Simulation summary

low-density amorphous InGaZnO4 (5.24 g/cm³), O atom (neighbours Ga at 1.85 Å (which has 4 O), Zn at 1.93 Å (4 O), In at 2.17 Å (6 O); 3.27 Å from the defect) at an O vacancy (charge 0; the missing O was bonded to 1 Ga and 2 Zn; nearest metals Ga at 1.6 Å, Zn at 1.7 Å, Zn at 2.1 Å, Zn at 2.9 Å and Ga at 3.0 Å), 1 eV broadening, energy scale calibrated to ZnO's measured peak by LAK with a full core hole on r2SCAN geometries (remark: not checked against measurements; a learned potential made the glass; includes a lasting rearrangement of the glass) → oxygen K-edge photoabsorption cross section at peak 1 of 4 0.84 Mb, σ_abs at O K-edge peak 2 of 4 1.01 Mb, O K-edge absorption cross section at the 3rd of 4 peaks 0.37 Mb, O K-edge XAS intensity at the top of peak 4 of 4 (as a cross section) 0.39 Mb
amorphous In-Ga-O with In:Ga = 2:1, O atom (neighbours Ga at 1.88 Å (which has 5 O), Ga at 1.98 Å (6 O), In at 2.18 Å (5 O), In at 2.50 Å (4 O); 2.75 Å from the defect) at an O vacancy (charge 0; the missing O was bonded to 4 In; nearest metals In at 1.6 Å, In at 2.2 Å, In at 2.2 Å, In at 2.6 Å and In at 3.6 Å), 1 eV broadening, energy scale calibrated to ZnO's measured peak by r2SCAN with a full core hole (remark: not checked against measurements; a learned potential made the glass) → oxygen K-edge photoabsorption cross section at peak 1 of 2 0.96 Mb, σ_abs at O K-edge peak 2 of 2 0.79 Mb
amorphous In-Zn-O with In:Zn = 5:1, O atom (neighbours In at 2.10 Å (which has 5 O), In at 2.12 Å (5 O), In at 2.33 Å (6 O), Zn at 2.46 Å (5 O)), defect-free, quenched sample 2, 1 eV broadening, energy scale calibrated to ZnO's measured peak by r2SCAN with half a core hole (remark: not checked against measurements; a learned potential made the glass) → oxygen K-edge photoabsorption cross section at peak 1 of 3 1.38 Mb, σ_abs at O K-edge peak 2 of 3 0.81 Mb, O K-edge absorption cross section at the 3rd of 3 peaks 0.45 Mb
amorphous indium gallium zinc oxide with an atomic ratio of In:Ga:Zn = 2:1:1, O atom (neighbours Ga at 1.85 Å (which has 3 O), Zn at 1.93 Å (5 O), In at 2.07 Å (5 O); 2.33 Å from the defect) at an O vacancy (charge 0; the missing O was bonded to 1 In and 2 Ga; nearest metals Ga at 1.1 Å, Ga at 1.7 Å, In at 2.6 Å, In at 3.0 Å and Zn at 3.3 Å), 1 eV broadening, energy scale calibrated to ZnO's measured peak by r2SCAN with a full core hole (remark: not checked against measurements; a learned potential made the glass) → oxygen K-edge photoabsorption cross section at peak 1 of 5 0.47 Mb, σ_abs at O K-edge peak 2 of 5 0.95 Mb, O K-edge absorption cross section at the 3rd of 5 peaks 0.74 Mb, O K-edge XAS intensity at the top of peak 4 of 5 (as a cross section) 0.82 Mb, O K-edge XAS intensity at the top of peak 5 of 5 (as a cross section) 0.46 Mb
amorphous In-Ga-Zn oxide (In:Ga:Zn = 3:1:1), O atom (neighbours Ga at 1.88 Å (which has 5 O), Zn at 1.95 Å (4 O), In at 2.11 Å (6 O); 2.21 Å from the defect) at an O vacancy (charge +2; the missing O was bonded to 1 In and 2 Ga; nearest metals Ga at 2.1 Å, Ga at 2.2 Å, In at 2.8 Å, In at 3.4 Å and In at 3.5 Å), 1 eV broadening, energy scale calibrated to ZnO's measured peak by r2SCAN with a full core hole (remark: not checked against measurements; a learned potential made the glass) → oxygen K-edge photoabsorption cross section at peak 1 of 2 1.01 Mb, σ_abs at O K-edge peak 2 of 2 0.78 Mb
amorphous In-Zn-O with In:Zn = 1:5, O atom (of a hydroxyl; neighbours Zn at 1.99 Å (which has 4 O), Zn at 2.00 Å (4 O), Zn at 2.08 Å (4 O); H at 0.977 Å; 0.98 Å from the defect) at interstitial H (charge +1; as a hydroxyl; nearest metals Zn at 2.5 Å, Zn at 2.5 Å, Zn at 2.5 Å, Zn at 2.6 Å and Zn at 2.7 Å), 1 eV broadening, energy scale calibrated to ZnO's measured peak by r2SCAN with a full core hole (remark: not checked against measurements; a learned potential made the glass) → oxygen K-edge photoabsorption cross section at peak 1 of 4 1.14 Mb, σ_abs at O K-edge peak 2 of 4 1.18 Mb, O K-edge absorption cross section at the 3rd of 4 peaks 0.51 Mb, O K-edge XAS intensity at the top of peak 4 of 4 (as a cross section) 0.37 Mb
amorphous In-Ga-O with In:Ga = 1:1, O atom (neighbours In at 2.03 Å (which has 5 O), In at 2.09 Å (6 O), In at 2.12 Å (5 O)), defect-free, quenched sample 5, 1 eV broadening, energy scale calibrated to ZnO's measured peak by LAK with a full core hole on r2SCAN geometries (remark: not checked against measurements; a learned potential made the glass) → oxygen K-edge photoabsorption cross section at peak 1 of 5 0.87 Mb, σ_abs at O K-edge peak 2 of 5 0.71 Mb, O K-edge absorption cross section at the 3rd of 5 peaks 0.74 Mb, O K-edge XAS intensity at the top of peak 4 of 5 (as a cross section) 0.57 Mb, O K-edge XAS intensity at the top of peak 5 of 5 (as a cross section) 0.40 Mb
amorphous Ga-Zn-O with Ga:Zn = 1:2, O atom (neighbours Ga at 1.87 Å (which has 4 O), Zn at 1.90 Å (4 O), Zn at 2.03 Å (4 O); 3.64 Å from the defect) at an O vacancy (charge 0; the missing O was bonded to 1 Ga and 2 Zn; nearest metals Zn at 1.3 Å, Ga at 1.6 Å, Zn at 2.2 Å, Zn at 3.4 Å and Ga at 3.4 Å), 1 eV broadening, energy scale calibrated to ZnO's measured peak by r2SCAN with a full core hole (remark: not checked against measurements; a learned potential made the glass) → oxygen K-edge photoabsorption cross section at peak 1 of 3 1.09 Mb, σ_abs at O K-edge peak 2 of 3 0.91 Mb, O K-edge absorption cross section at the 3rd of 3 peaks 0.44 Mb
amorphous Ga-Zn oxide (Ga:Zn = 2:1), O atom (neighbours Ga at 1.84 Å (which has 4 O), Ga at 1.88 Å (4 O), Ga at 1.92 Å (5 O); 1.85 Å from the defect) at an O vacancy (charge +2; the missing O was bonded to 2 Ga and 1 Zn; nearest metals Ga at 1.9 Å, Ga at 2.2 Å, Zn at 2.5 Å, Ga at 3.4 Å and Ga at 3.5 Å), 1 eV broadening, energy scale calibrated to ZnO's measured peak by r2SCAN with half a core hole (remark: not checked against measurements; a learned potential made the glass) → oxygen K-edge photoabsorption cross section at peak 1 of 2 1.40 Mb, σ_abs at O K-edge peak 2 of 2 0.53 Mb
amorphous In-Ga oxide (In:Ga = 3:1), O atom (neighbours Ga at 1.91 Å (which has 5 O), In at 2.07 Å (5 O), In at 2.17 Å (5 O); 2.17 Å from the defect) at an O vacancy (charge 0; the missing O was bonded to 3 In and 1 Ga; nearest metals In at 1.8 Å, In at 2.0 Å, Ga at 2.1 Å, In at 2.7 Å and Ga at 3.7 Å), 1 eV broadening, energy scale calibrated to ZnO's measured peak by LAK with a full core hole on r2SCAN geometries (remark: not checked against measurements; a learned potential made the glass; it may ionize in a larger cell) → oxygen K-edge photoabsorption cross section at peak 1 of 3 0.80 Mb, σ_abs at O K-edge peak 2 of 3 0.76 Mb, O K-edge absorption cross section at the 3rd of 3 peaks 0.69 Mb
amorphous indium gallium zinc oxide with an atomic ratio of In:Ga:Zn = 1:1:2, O atom (neighbours Ga at 1.89 Å (which has 4 O), Zn at 1.92 Å (4 O), In at 2.08 Å (5 O)), defect-free, quenched sample 5, 1 eV broadening, energy scale calibrated to ZnO's measured peak by r2SCAN with a full core hole (remark: not checked against measurements; a learned potential made the glass) → oxygen K-edge photoabsorption cross section at peak 1 of 2 0.94 Mb, σ_abs at O K-edge peak 2 of 2 1.16 Mb
amorphous Ga-Zn oxide (Ga:Zn = 1:1), O atom (neighbours Ga at 1.90 Å (which has 4 O), Zn at 1.98 Å (4 O), Zn at 1.99 Å (4 O), Zn at 2.03 Å (4 O)), defect-free, quenched sample 7, 1 eV broadening, energy scale calibrated to ZnO's measured peak by r2SCAN with half a core hole (remark: not checked against measurements; a learned potential made the glass) → oxygen K-edge photoabsorption cross section at peak 1 of 2 1.43 Mb, σ_abs at O K-edge peak 2 of 2 1.11 Mb
amorphous indium gallium zinc oxide with an atomic ratio of In:Ga:Zn = 1:4:1, O atom (neighbours Ga at 1.97 Å (which has 5 O), Ga at 1.99 Å (6 O), In at 2.16 Å (6 O), In at 2.17 Å (6 O)), defect-free, quenched sample 4, 1 eV broadening, energy scale calibrated to ZnO's measured peak by r2SCAN with half a core hole (remark: not checked against measurements; a learned potential made the glass) → oxygen K-edge photoabsorption cross section at peak 1 of 4 0.86 Mb, σ_abs at O K-edge peak 2 of 4 0.77 Mb, O K-edge absorption cross section at the 3rd of 4 peaks 1.00 Mb, O K-edge XAS intensity at the top of peak 4 of 4 (as a cross section) 0.57 Mb
amorphous In-Ga-Zn oxide (In:Ga:Zn = 2:3:1), O atom (neighbours Ga at 1.86 Å (which has 5 O), Ga at 1.90 Å (4 O), In at 2.12 Å (6 O)), defect-free, quenched sample 6, 1 eV broadening, energy scale calibrated to ZnO's measured peak by LAK with a full core hole on r2SCAN geometries (remark: not checked against measurements; a learned potential made the glass) → oxygen K-edge photoabsorption cross section at peak 1 of 3 1.26 Mb, σ_abs at O K-edge peak 2 of 3 0.69 Mb, O K-edge absorption cross section at the 3rd of 3 peaks 0.68 Mb
amorphous In-Ga-O with In:Ga = 1:5, O atom (neighbours Ga at 1.80 Å (which has 4 O), Ga at 1.91 Å (6 O), Ga at 1.94 Å (6 O)), defect-free, quenched sample 2, 1 eV broadening, energy scale calibrated to ZnO's measured peak by r2SCAN with a full core hole (remark: not checked against measurements; a learned potential made the glass) → oxygen K-edge photoabsorption cross section at peak 1 of 2 1.05 Mb, σ_abs at O K-edge peak 2 of 2 1.15 Mb
amorphous In-Zn oxide (In:Zn = 1:2), O atom (neighbours Zn at 1.97 Å (which has 4 O), Zn at 1.97 Å (5 O), In at 2.16 Å (5 O), In at 2.21 Å (5 O); 3.61 Å from the defect) at an O vacancy (charge +2; the missing O was bonded to 2 In and 2 Zn; nearest metals Zn at 2.1 Å, Zn at 2.3 Å, In at 2.4 Å, In at 2.4 Å and Zn at 2.8 Å), 1 eV broadening, energy scale calibrated to ZnO's measured peak by r2SCAN with a full core hole (remark: not checked against measurements; a learned potential made the glass; includes a lasting rearrangement of the glass) → oxygen K-edge photoabsorption cross section at peak 1 of 2 0.97 Mb, σ_abs at O K-edge peak 2 of 2 0.50 Mb
amorphous In2O3, O atom (neighbours In at 2.13 Å (which has 5 O), In at 2.14 Å (6 O), In at 2.26 Å (5 O)), defect-free, quenched sample 5, 1 eV broadening, energy scale calibrated to ZnO's measured peak by r2SCAN with a full core hole (remark: not checked against measurements; a learned potential made the glass) → oxygen K-edge photoabsorption cross section at peak 1 of 3 0.89 Mb, σ_abs at O K-edge peak 2 of 3 0.76 Mb, O K-edge absorption cross section at the 3rd of 3 peaks 0.39 Mb
amorphous In-Ga-O with In:Ga = 1:2, O atom (neighbours Ga at 1.84 Å (which has 4 O), Ga at 2.17 Å (5 O), In at 2.19 Å (7 O), In at 2.34 Å (5 O)), defect-free, quenched sample 4, rearranged to a lower form, 1 eV broadening, energy scale calibrated to ZnO's measured peak by r2SCAN with half a core hole (remark: not checked against measurements; a learned potential made the glass) → oxygen K-edge photoabsorption cross section at peak 1 of 2 1.03 Mb, σ_abs at O K-edge peak 2 of 2 0.98 Mb
amorphous indium gallium zinc oxide with an atomic ratio of In:Ga:Zn = 1:3:2, O atom (neighbours Ga at 1.91 Å (which has 4 O), Zn at 1.96 Å (4 O), Zn at 2.11 Å (4 O), In at 2.20 Å (5 O); 2.18 Å from the defect) at an O vacancy (charge +2; the missing O was bonded to 3 Ga and 1 Zn; nearest metals Ga at 2.1 Å, Ga at 2.3 Å, Ga at 2.3 Å, Zn at 2.4 Å and Ga at 3.0 Å), 1 eV broadening, energy scale calibrated to ZnO's measured peak by r2SCAN with half a core hole (remark: not checked against measurements; a learned potential made the glass) → oxygen K-edge photoabsorption cross section at peak 1 of 2 1.17 Mb, σ_abs at O K-edge peak 2 of 2 0.71 Mb
amorphous indium gallium zinc oxide with an atomic ratio of In:Ga:Zn = 3:2:1, O atom (neighbours Ga at 1.84 Å (which has 4 O), Ga at 1.86 Å (4 O), Zn at 2.13 Å (4 O), In at 2.62 Å (6 O)), defect-free, quenched sample 3, 1 eV broadening, energy scale calibrated to ZnO's measured peak by LAK with a full core hole on r2SCAN geometries (remark: not checked against measurements; a learned potential made the glass) → oxygen K-edge photoabsorption cross section at peak 1 of 2 1.18 Mb, σ_abs at O K-edge peak 2 of 2 0.45 Mb
amorphous Ga-Zn-O with Ga:Zn = 5:1, O atom (neighbours Ga at 1.86 Å (which has 4 O), Ga at 1.86 Å (4 O), Ga at 1.97 Å (4 O); 2.4 Å from the defect) at an O vacancy (charge 0; the missing O was bonded to 3 Ga; nearest metals Ga at 1.4 Å, Ga at 1.6 Å, Ga at 2.0 Å, Ga at 2.8 Å and Zn at 3.1 Å), 1 eV broadening, energy scale calibrated to ZnO's measured peak by LAK with a full core hole on r2SCAN geometries (remark: not checked against measurements; a learned potential made the glass) → oxygen K-edge photoabsorption cross section at peak 1 of 3 1.30 Mb, σ_abs at O K-edge peak 2 of 3 1.03 Mb, O K-edge absorption cross section at the 3rd of 3 peaks 0.43 Mb
amorphous In-Ga-Zn oxide (In:Ga:Zn = 10:1:1), O atom (neighbours In at 2.07 Å (which has 5 O), In at 2.18 Å (6 O), In at 2.18 Å (6 O); 1.93 Å from the defect) at an O vacancy (charge +2; the missing O was bonded to 4 In; nearest metals In at 2.1 Å, In at 2.2 Å, In at 2.5 Å, In at 2.7 Å and In at 3.0 Å), 1 eV broadening, energy scale calibrated to ZnO's measured peak by r2SCAN with half a core hole (remark: not checked against measurements; a learned potential made the glass; includes a lasting rearrangement of the glass) → oxygen K-edge photoabsorption cross section at peak 1 of 4 1.17 Mb, σ_abs at O K-edge peak 2 of 4 0.67 Mb, O K-edge absorption cross section at the 3rd of 4 peaks 0.78 Mb, O K-edge XAS intensity at the top of peak 4 of 4 (as a cross section) 0.51 Mb
amorphous indium gallium zinc oxide with an atomic ratio of In:Ga:Zn = 2:1:3, O atom (neighbours Zn at 1.96 Å (which has 4 O), In at 2.09 Å (5 O), In at 2.13 Å (6 O), In at 2.40 Å (6 O)), defect-free, quenched sample 6, 1 eV broadening, energy scale calibrated to ZnO's measured peak by LAK with a full core hole on r2SCAN geometries (remark: not checked against measurements; a learned potential made the glass) → oxygen K-edge photoabsorption cross section at peak 1 of 2 0.75 Mb, σ_abs at O K-edge peak 2 of 2 0.96 Mb
amorphous-phase Ga2O3, O atom (neighbours Ga at 1.82 Å (which has 4 O), Ga at 1.97 Å (6 O), Ga at 1.98 Å (5 O)), defect-free, quenched sample 5, 1 eV broadening, energy scale calibrated to ZnO's measured peak by r2SCAN with half a core hole (remark: not checked against measurements; a learned potential made the glass) → oxygen K-edge photoabsorption cross section at peak 1 of 3 1.08 Mb, σ_abs at O K-edge peak 2 of 3 0.91 Mb, O K-edge absorption cross section at the 3rd of 3 peaks 1.03 Mb